Calculated properties

HSE06 on r2SCAN geometries gives an In atom (neighbours O at 2.06, 2.06, 2.07 and 2.07 Å; nearest metal Ga at 3.18 Å; 4.78 Å from the defect) at an O vacancy (charge +1; the missing O was bonded to 1 In, 1 Ga and 1 Zn; nearest metals Ga at 1.9 Å, Zn at 2.3 Å, In at 2.6 Å, Zn at 3.0 Å and In at 3.5 Å) in amorphous In-Ga-Zn-O (In:Ga:Zn = 4:2:3) (remark: not checked against measurements; a learned potential made the glass; it may ionize in a larger cell; this method's Ga and In couplings were 30 to 70% too small in two measured radicals; the isotropic part lacks core polarization; this form is never the stable one in HSE06) an isotropic ¹¹⁵In hyperfine coupling of 130 MHz, a principal ¹¹⁵In hyperfine value (smallest in size) of 128 MHz, a principal ¹¹⁵In hyperfine value (middle in size) of 128 MHz and a principal ¹¹⁵In hyperfine value (largest in size) of 133 MHz.
PBEsol ΔSCF on r2SCAN+rVV10 geometries gives a surface Si atom (bonded to 3 O, and to O of the adsorbate; 1.5 Å below the adsorbate-free surface's top heavy atom) beside reacted HCOOH (split into CHO2 (on Si) and H (on O)) on dehydrated amorphous SiO2 with strained, exposed Si sites and 1.4 free OH/nm² (adsorbed at an areal density of 0.69/nm²) (remark: its lab check passed, but had no case like this; one small patch, and a learned potential made the glass; the surface is metastable, as it has a lower form; other products may be lower) a core-level Si 2p3/2 binding energy (from the vacuum level of the adsorbate-free surface, calibrated to one measured line) of 109.09 eV and a core-level Si 2p3/2 binding-energy shift (relative to the substrate's own line) of 0.52 eV.
r²SCAN predicts that an O atom (bonded to 3 In; 3.21 Å from the defect) at interstitial H (charge -1; as H on metal; nearest metals Zn at 1.7 Å, Zn at 1.9 Å, In at 2.2 Å, Ga at 2.7 Å and Ga at 3.1 Å) in melt-quenched amorphous InGaZnO4 (quench rate 3 K/ps) (remark: such values missed their lab check; a learned potential made the glass; usually not the lowest form at this charge; includes a lasting rearrangement of the glass) has a quadrupole coupling C_Q of ¹⁷O of 4.39 MHz and a field-gradient asymmetry η of 0.72.
LAK on r2SCAN geometries predicts that an O atom (bonded to 1 In, 1 Ga and 1 Zn at 1.83 to 2.11 Å) in amorphous In-Ga-Zn oxide (In:Ga:Zn = 1:1:2) (defect-free, quenched sample 3) (remark: such values missed their lab check; a learned potential made the glass) has a quadrupole coupling C_Q of ¹⁷O of -2.20 MHz.
B2GP-PLYP-D3(BJ)//ωB97X-D3(BJ) predicts that the gas-phase dissociative electron attachment e⁻ + GeMe3(O2CH) → GeMe3 + O2CH⁻ (remark: not checked against measurements) has a thermochemical threshold energy at 0 K of 1.14 eV.
PBE0-D3(BJ) on r2SCAN+rVV10 geometries predicts that one HCl molecule in amorphous fluorinated silicon oxide (SiOF) with 7 at.% fluorine (simulation cell Si36F8O68) (at one supercell's bottleneck, ringed by 8 Si and 8 O atoms and centred 2.35 Å from the nearest atom of the empty host, with a closest H–O contact of 1.61 Å) (remark: not checked against measurements; the glass is a bond-switching model) has a barrier to permeation (highest point of the easiest path through the glass, relative to the free gas) of 0.49 eV and a barrier to diffusion (highest point of the easiest path through the glass, relative to the lowest site) of 0.92 eV.
HSE06-D3(BJ)//r2SCAN+rVV10 gives the reaction CH3* + H* → CH4(g) (recombinative desorption) at two neighbouring top atoms (Si-CH3 and Si-H) on 4H-SiC(0001) passivated with hydrogen except at the sites involved (simulation box cross-sectional area: 0.98 nm2) (remark: not checked against measurements; includes a rearrangement after desorption) a desorption energy of the gaseous product of -0.18 eV.
binary-encounter-Bethe (BEB) theory on Hartree-Fock orbitals with an ωB97M-V threshold gives gaseous MoCl4(PMe3) (name: tetrachloro(trimethylphosphine)molybdenum) (remark: not checked against measurements; Hartree-Fock's electronic state may differ from DFT's) a peak total electron-impact ionization cross section of 27.9 Å² and an electron energy at the peak of the ionization cross section of 72 eV.
ωB97M-V//ωB97X-D3(BJ) gives the gas-phase dissociation AlCl2(OEt)⁻ → AlCl(OEt)⁻ + Cl (remark: not checked against measurements) a dissociation energy at 0 K of 3.85 eV.
B3LYP-D4/C-PCM gives the aqueous cleavage of the Si-N bond of Si(NHSiH3)3-NH2 (a cluster model of silicon nitride) by water (helped by NH3) (3 further explicit waters, etchant at 1 mol/L, associative path) (remark: this method missed its lab check; ωB97M-V's Si-N barriers are far below those from measured etch rates) a Gibbs energy rise at 25 °C (between the two points that set ωB97M-V's barrier) of 80.7 kJ/mol.
r2SCAN+rVV10 predicts that the reaction Mo(NtBu)2(NMe2)2 → Mo(NtBu)2(NMe2)* + NMe2* (Mo(NtBu)2(NMe2)2 = bis(tert-butylimido)bis(dimethylamido)molybdenum) on amorphous WO3 with 4.1 OH per nm² (a model of tungsten's native oxide) (1.46 nm² cell) (remark: one patch of a glass that a learned potential made) has a Mo-O distance at the transition state (a bond that the reaction forms) of 2.01 Å, a N-W distance at the transition state (a bond that the reaction forms) of 2.02 Å, a Mo-N distance at the transition state (a bond that the reaction breaks) of 2.86 Å and a lower bound on the transition state's imaginary frequency of 53 cm-1.
RPBE//rev-vdW-DF2 gives scission of surface-bound CH3NH into surface-bound CH3 and NH on the Al/Co termination of CoAl(110) (remark: not checked against measurements) a reaction energy (each species adsorbed separately) of -0.44 eV.